We ran r²SCAN+D3(BJ)-ATM on the (100) face of K2CaBr4 (space group C2/m) (12.2-Å-thick slab) and found that its electron affinity is 1.35 eV.
When the (100) face of RbCaSb (space group P4/nmm) (8.0-Å-thick slab) is calculated with vdW-DF3-opt2, the electron affinity is 3.09 eV.
When the (001) surface of Sc2TiO5 (space group Cmcm) (10.0 Å film) is calculated with PBEsol, the electron affinity is 3.95 eV.
When the (100) surface of GdVO4 (space group I41/amd) (10.8 Å film) is calculated with PBEsol, the electron affinity is 4.52 eV.
When the (11-20) face of RaO (space group P63/mmc) (3.9-Å-thick slab) is calculated with PBEsol, the electron affinity is 1.10 eV.
We ran HSE06 on the (010) face of RbNbS3 (space group Cmc21) (6.1-Å-thick slab) and found that its electron affinity is 4.29 eV.
We ran PBEsol on the (11-20) face of MgLu2TiO6 (space group R-3) (10.9-Å-thick slab) and found that its electron affinity is 2.88 eV.
We ran rev-vdW-DF2 on the (110) face of SrHN (space group I4mm) (13.2-Å-thick slab) and found that its electron affinity is 1.84 eV.
When the (100) surface of BaCrO4 (space group I41/amd) (3.9 Å film) is calculated with r²SCAN, the electron affinity is 3.97 eV.
We ran rev-vdW-DF2 on the (11-20) face of LiAuH2 (space group R-3m) (4.7-Å-thick slab) and found that its electron affinity is 3.65 eV.
When the (110) face of Cs2NaCrF6 (space group Fm-3m) (9.2-Å-thick slab) is calculated with r²SCAN, the electron affinity is 2.33 eV.
We ran r²SCAN on a sheet of HfPt4S2Se8 and found that its electron affinity is 4.59 eV.